DFT results

KZnF3(110) on top of ThO2(110); r²SCAN+rVV10 with HSE06 band edges; valence band offset ΔE_v (positive if lower in the substrate) -1.94 eV; conduction band offset ΔE_c (positive if lower in the substrate) -1.59 eV
film of α-W(110) on CaSe(100), fit 2; r²SCAN+rVV10; shortest interatomic distance across the interface 2.76 Å; interface dipole 2.29 eV
film of FeSn(0001) on Au(111); r²SCAN+rVV10; work of separation W_sep 2.37 J m⁻²; shortest interatomic distance across the interface 2.70 Å; contact potential -0.590 eV
film of Co2MnSi(111) on BAs(111)B; r²SCAN+rVV10 with HSE06 band edges (remark: this method failed a lab check: a barrier's change between two metals on one substrate); barrier height Φ_Bn 1.36 eV; barrier height Φ_Bp 0.393 eV
IrGe on Ge(111); r²SCAN with HSE06 band edges; barrier height Φ_Bn 0.692 eV; barrier height Φ_Bp -0.0390 eV
film of BaMg2Bi2(0001) on MgTiO3(01-12), fit 2; r²SCAN+rVV10; work of separation W_sep 0.909 J m⁻²; shortest interatomic distance across the interface 1.96 Å; interface dipole 0.477 eV
GaP(110)/Yb interface; r²SCAN with HSE06 band edges (remark: this method failed a lab check: a barrier's change between two contacts on one III–V crystal; this method failed a lab check: a barrier's change between two nitrides or other such compounds on Si or Ge); barrier height Φ_Bn 1.07 eV; barrier height Φ_Bp 1.17 eV
film of TiAlN2(001) [rock salt (100)] on MgO(100); r²SCAN+rVV10 (remark: this method failed a lab check: work of separation); work of separation W_sep 2.99 J m⁻²
film of Zr3Te(110) on AlAs(110); r²SCAN+rVV10 (remark: this method failed a lab check: work of separation); work of separation W_sep 3.06 J m⁻²
Fm-3m Ag(110) on C2/c ZrMo2O8(001); r²SCAN+rVV10 (remark: this method failed a lab check: work of separation); work of separation W_sep 0.667 J m⁻²
film of Sn(100) on TiTe2(0001); r²SCAN+rVV10; work of separation W_sep 0.496 J m⁻²; shortest interatomic distance across the interface 3.24 Å; contact potential -0.854 eV
film of AgAlTe2(101) on AgCd2GaS4(100); r²SCAN+rVV10; work of separation W_sep 0.582 J m⁻²; shortest interatomic distance across the interface 2.23 Å; interface dipole -0.352 eV
ZnCdSe (Zn content 25%)/HgMgSe (Hg content 12.5%) heterostructure, pseudomorphic on Zn0.25Cd0.75Se(001); HSE06+SOC; conduction band offset ΔE_c (positive if lower in the first layer) 0.587 eV; valence band offset ΔE_v (positive if lower in the second layer) 0.497 eV; calculated band gap E_g of the first layer 1.54 eV; calculated band gap E_g of the second layer 2.62 eV
I4/mmm Ba2ZrS4(001) on P212121 Ag2SiO3(001); r²SCAN+rVV10; work of separation W_sep 1.35 J m⁻²; shortest interatomic distance across the interface 2.32 Å; interface dipole -1.42 eV
Sr3Fe on top of a-ZrO2; r2SCAN (remark: a learned potential made the glass; this method failed a lab check: effective work function on HfO₂); eWF 3.58 eV
Sr3GeO(010) on top of RbAlF4(001); r²SCAN+rVV10 with HSE06 band edges; valence band offset ΔE_v (positive if lower in the substrate) 8.42 eV; conduction band offset ΔE_c (positive if lower in the substrate) -0.584 eV
Pnma IrGe(001) on Fm-3m MgO(100); r²SCAN+rVV10; shortest interatomic distance across the interface 2.03 Å; interface dipole 1.98 eV
Mg0.1875Cd0.0625Zn0.75O/Mg0.3125Cd0.0625Zn0.625O on In0.3125Ga0.6875N(0001); HSE06+SOC (remark: this method failed a lab check: barrier for holes); valence band offset ΔE_v (positive if lower in the second layer) -0.00165 eV
film of PtGe(001) on Nb3Te(100); r²SCAN+rVV10; work of separation W_sep 3.20 J m⁻²; shortest interatomic distance across the interface 2.58 Å; contact potential 1.02 eV
Ta6Co16Si7 (Fm-3m); r2SCAN; shear modulus μ 141 GPa; E-modulus 355 GPa
I-42d CdSiAs2(110) on F-43m InSb(110); r²SCAN+rVV10; work of separation W_sep 0.661 J m⁻²; shortest interatomic distance across the interface 2.63 Å; interface dipole 0.367 eV
CaI2(0001) on top of BeO(10-10); r²SCAN+rVV10 with HSE06 band edges; valence band offset ΔE_v (positive if lower in the substrate) 1.43 eV; conduction band offset ΔE_c (positive if lower in the substrate) -3.88 eV
Pm-3m AuZn(110) on P21/c As2Se3(010); r²SCAN+rVV10 with HSE06 band edges (remark: this method failed a lab check: a barrier's change between two metals on one substrate); barrier height Φ_Bn 1.06 eV; barrier height Φ_Bp 0.901 eV
β-(Al0.125Ga0.875)2O3/β-(Al0.75In0.25)2O3 heterostructure, pseudomorphic on β-Ga2O3(001); a dielectric-dependent hybrid+SOC; conduction band offset ΔE_c (positive if lower in the first layer) 0.585 eV; calculated band gap E_g of the first layer 5.23 eV; calculated band gap E_g of the second layer 6.11 eV